Simulation summary

monoclinic Pd5Se [C2/m] was studied in SevenNet-0 (machine-learned potential), where its incompressibility equals 129 GPa. Within SevenNet-l3i5 (machine-learned potential), tetragonal Ba4SnF10 [I4/m] is found to have an incompressibility of 59 GPa. Within SevenNet-l3i5 (machine-learned potential), orthorhombic CdGaNO [Pca21] is found to have an incompressibility of 132 GPa. tetragonal NiZrGeAs [P4/nmm] was studied in MACE-MPA-0 (machine-learned potential), where its incompressibility equals 138 GPa. tetragonal La5GaSe4 [I4/m] was studied in MACE-MPA-0 (machine-learned potential), where its incompressibility equals 63 GPa. tetragonal Ca4GeTe4Se [I4] was studied in PET-OMAD-S (machine-learned potential), where its incompressibility equals 40 GPa. Within GGA-PBEsol, hexagonal Y3Rh2NiIn3 [P-62m] is found to have an incompressibility of 105 GPa. hexagonal NaGeP [P63mc] was studied in GGA-PBEsol, where its incompressibility equals 43 GPa. Within MACE-MPA-0 (machine-learned potential), monoclinic Y3Ag8 [C2/m] is found to have an incompressibility of 66 GPa. B82-Zr2Al [P63/mmc] was studied in GGA-PBEsol, where its incompressibility equals 110 GPa. monoclinic VHf2NbC4 [C2/m] was studied in GGA-PBEsol, where its incompressibility equals 280 GPa. Within Stillinger-Weber (force field), orthorhombic Cd4HgS3Se2 [Imm2] is found to have an incompressibility of 59 GPa.